First-principles data

aqueous H₂O₂ etch step on an oxidized Ti nitride surface (cluster Ti(OH)₃-NHTi(OH)₃, Ti-N bond broken, O-O bond kept), 3 added explicit waters, c(etchant) = 1 mol/L, via initial addition of the new group to the metal; ωB97M-V/SMD//B3LYP-D4 (remark: this method missed its lab check; includes the metal's uptake of water; the metal may hold too few waters; forms with a further bridge, which can be much lower, were left out); ΔGRC relative to isolated reactants (T = 25 °C): -19.5 kJ/mol; activation free energy from the separated reactants to the first transition state (Ti–O bond formation) at 25 °C: -18.9 kJ/mol; Gibbs energy change at 25 °C from the separated reactants to the first intermediate (bond uncleaved, metal bearing a new group other than water): -26.5 kJ/mol; Gibbs free energy of the second transition state (H transfer) relative to the separated reactants at 25 °C: -17.4 kJ/mol; G(INT2) − G(separated reactants) at 25 °C (bond intact, new non-aqua ligand on the metal): -43.5 kJ/mol; ΔG‡ for H transfer via TS3 measured from the separated reactants at 25 °C: -40.9 kJ/mol
reaction of H₃O⁺(aq) with the AlN model cluster Al(OH)₂(H₂O)-NH₂ that hydrolyzes the Al–N bond, 1 M etchant, +3 explicit H2O, hydrolytic cleavage; LC-ωPBE-D3(BJ)/SMD//B3LYP-D4 (remark: this method missed its lab check; includes the metal's uptake of water; the metal may hold too few waters); ΔGRC relative to isolated reactants (T = 25 °C): -3.2 kJ/mol; Gibbs energy of the transition state relative to the separated reactants (Al-N breaking and H transfer, 25 °C): 37.6 kJ/mol; Gibbs free energy of the product complex relative to the separated reactants at 25 °C: -21.5 kJ/mol
Zr-N bond-breaking reaction in wet etching of an oxidized zirconium nitride surface (modeled as the cluster Zr(OH)₃-NHZr(OH)₃) by aqueous OH⁻, 1 M etchant, +3 explicit H2O, hydrolytic cleavage; LC-ωPBE-D3(BJ)/SMD//B3LYP-D4 (remark: this method missed its lab check; includes the metal's uptake of water; the metal may hold too few waters; forms with a further bridge, which can be much lower, were left out); ΔGRC relative to isolated reactants (T = 25 °C): -179.6 kJ/mol; free energy barrier to Zr–N bond breaking measured from the isolated reactants at 25 °C: -118.7 kJ/mol; Gibbs free energy of the product complex relative to the separated reactants at 25 °C: -210.6 kJ/mol
reaction of H₃O⁺(aq) with the SiGe model cluster GeH(SiH₃)₂-OH that hydrolyzes the Ge–O bond, 3 added explicit waters, c(etchant) = 1 mol/L, along the associative path; ωB97M-V/SMD//B3LYP-D4 (remark: this method missed its lab check); ΔGRC relative to isolated reactants (T = 25 °C): 20.4 kJ/mol; ΔG(separated reactants → intermediate adduct) at 25 °C: 21.5 kJ/mol; Gibbs energy of the Ge–O cleavage/H-transfer transition state TS2 at 25 °C relative to the reactants at infinite separation: 23.1 kJ/mol; Gibbs free energy of the product complex relative to the separated reactants at 25 °C: 20.6 kJ/mol